DFT results

YBi2O3Cl3 in P21/m; HSE; calculated band gap: 4.3 eV